Simulation summary

PBE predicts that the (001) tetragonal germanium(IV) oxide surface (film thickness 8.7 Å) has an E_surf of 1.85 J/m^2.

PBEsol gives Cu6Zn (C2/m) a ΔE_f of -0.03 eV per atom.

LDA predicts that BGa₃In₂N₆ (P6̄, no. 174) has a m_e* of 0.23 m0.

PBE+D3(BJ) gives Be₃CS (P3m1, no. 156) (biaxially strained by -1.2% in the ordered crystal's own (0001) plane) a unit cell dimension a of 3.085 Å and a length of lattice vector c of 5.964 Å.

SCAN gives AgF₄H₂Na (C2/m, no. 12) a calculated bandgap of 2.80 eV.

PBEsol gives the point defect Zn_{Al} in B3 aluminium arsenide (site fraction 1/16) (remark: doubtful: it includes the strain energy of another functional's geometry) an energy of substitution of 1.41 eV.

PBE gives the (100) Cu₂Te₂Tl surface (I4/mmm, no. 139) (film thickness 5.9 Å) a WF of 4.75 eV.

PBE predicts that the point defect C_{N} (site 1 of 8) in GeN₈Si₅ (Pm, no. 6) (site fraction 1/24) (remark: doubtful: it includes the strain energy of another functional's geometry) has an energy of substitution of 3.31 eV.

PBEsol predicts that GeMg₂N₄Si (P2₁, no. 4) has a static relative permittivity of 9.1.

PBE+D3(BJ) gives the point defect S_{Se}⁰ (next to 2 Hf and 1 Zr) in HfS₂Se₂Zr (Pm, no. 6) (24-atom host supercell, chemical potentials taken from the elemental phases) a ΔE_f of -0.52 eV.

PBEsol gives HfN₈Zr₅ (R3̄m, no. 166) a ρ_calc of 6.648 g/cm^3, a mean nearest-neighbour distance of 2.120 Å, a unit cell dimension a of 6.421 Å, a length of lattice vector c of 15.67 Å, a mean bond length at the Hf site for 4-fold coordination of 2.183 Å and a mean bond length at the Zr site for 4-fold coordination of 2.156 Å.

LDA gives cubic perovskite barium metatitanate a Voigt–Reuss–Hill shear modulus of 125.0 GPa, a Hill-averaged Young's modulus of 309.0 GPa, a second-order elastic constant C11 of 347.4 GPa, a second-order elastic constant C12 of 118.9 GPa, a second-order elastic constant C44 of 132.8 GPa and a Poisson's ratio (Hill) of 0.236. Measurements on it find a Young's modulus of 120 GPa (cubic, ceramic, above Tc), a C11 of 214 GPa (cubic), a C12 of 140 GPa (cubic) and a C44 of 108 GPa (cubic, single crystal, paraelectric phase). Measurements on BaTiO3 (P4mm) find a shear modulus of 38 GPa (ceramic, 298 K, about 99% dense, ultrasonic). Measurements on BaTiO3 (tetragonal, P4mm) find a Poisson's ratio of 0.332 (polycrystal, 293 K, isotropic average from single-crystal data).

HSE06@PBE gives the point defect V_{O}⁰ (next to 3 Ge) in GeO₄Sn (Pmn2₁, no. 31) (24-site supercell) a calculated max. energy gap near E_F of 1.074 eV and a calculated occupied-unoccupied gap of 1.074 eV.

r²SCAN predicts that Cd substituting for Ga in SrGaAl2As (P3m1) (1 in 6) has a unit cell dimension a of 4.243 Å, a length of lattice vector c of 7.611 Å and a relative change in volume per atom of 1.351 %.

PBE0@PBE predicts that Zn substituting for Ga in a sheet of GaS (1 in 18) (remark: doubtful) has an E_vac − E_VBM of 6.88 eV.

Stillinger-Weber (force field) predicts that Cd₃SSe₂ (Cc, no. 9) has an ω_max(Γ) of the simulation cell of 356.1 cm⁻¹ and an enthalpy of mixing ΔH_mix from the F4̄3m end members CdSe and CdS of 3.133 meV per atom.

r²SCAN0 predicts that the point defect V_{Li}⁰ (next to 1 Br and 3 Cl) in BrClLi₂ (P3m1, no. 156) (36-site supercell) (remark: doubtful) has a total spin moment per cell of 1 μ_B.

PBE predicts that the (100) NbO₆Sr₂Ti surface (I4/m, no. 87) (film thickness 8.5 Å) has a density of states within about 0.2 eV of the Fermi energy of 0.335 states/eV per atom.

MACE-MPA-0 (machine-learned potential) gives the point defect B_{C} (site 1 of 4) in C₆HfNbTa₄ (P2/m, no. 10) (site fraction 1/12) an energy of substitution of -0.14 eV.

LDA gives the point defect C_{N} (next to 1 Nb and 1 Ta) in N₄NbO₄Ta₃ (Cm, no. 8) (25% C doping) a calculated max. energy gap near E_F of 1.164 eV and a calculated occupied-unoccupied gap of 0.000 eV.

LDA gives a sheet of 4H-cadmium diiodide (3-layer) an electron affinity χ of 4.22 eV.

PBEsol predicts that the (001) AlLiSi surface (P4/nmm, no. 129) (film thickness 6.6 Å) has an E_surf of 0.41 J/m^2.

LDA predicts that the point defect Geᵢ⁰ in GeSe₂Sn (Pmc2₁, no. 26) (32-atom host supercell, chemical potentials taken from the elemental phases) (remark: doubtful: it includes the strain energy of another functional's geometry) has a ΔE_f of 1.46 eV.

PBE gives the (110) surface of MgO (Fm-3m) (9.0 Å film) a mean nearest-neighbour distance of 2.047 Å, a slab thickness between the outermost nuclei of 7.424 Å and a minimum distance between any two atoms of 2.016 Å.